DFT results

2L H-MoTe$_{2}$ (parallel, AbA BcB), 2 GPa out-of-plane compression, bottom-to-top site notation, anions capitalized | HSE06 on r2SCAN+rVV10 geometries (remark: not checked against measurements) | calculated bandgap: 1.25 eV
non-crystalline In–Ga–Zn oxide with [In]:[Ga]:[Zn] = 5:1:3, O atom (bonded to 2 In, 1 Ga and 1 Zn; 3.53 Å from the defect) at an O vacancy (charge +2; the missing O was bonded to 4 In; nearest metals In at 2.1 Å, In at 2.4 Å, In at 2.5 Å, In at 2.6 Å and Zn at 3.7 Å) | DFT (r2SCAN) (remark: such values missed their lab check; a learned potential made the glass) | C_Q(¹⁷O): 2.38 MHz | EFG asymmetry parameter η: 0.82
Si–O bond cleavage in SiF$_{3}$-OSiF$_{3}$ (a cluster model of SiO$_{2}$) by HF in aqueous solution, 3 additional explicit water molecules, 1 M etchant, associative mechanism | LC-ωPBE-D3(BJ)/SMD//B3LYP-D4 (remark: this method missed its lab check; the change with temperature is unreliable) | log10 of the pseudo-first-order Eyring rate constant per bond in s⁻¹ at 80 °C and 1 mol/L etchant: 7.1
Si$_{32}$P$_{4}$O$_{74}$ supercell representing PSG with Si/P = 8, reaction P=O + NH3 → P(NH2)-OH of one molecule with one P=O bond, at one 1.45 Å bond picked as typical, with the attacked P bonded to 4 O, and the double bond's O to 1 P | transition-state theory on r2SCAN+rVV10 (remark: not checked against measurements; the glass is a bond-switching model; may be several orders of magnitude too high; no tunnelling or back reaction) | log10 of the rate constant in s⁻¹ from the pre-reaction complex at 25 °C: -18.9 | log10 of the reaction rate per bond in s⁻¹ at 25 °C, in equilibrium with the gas at 1 bar: -18.9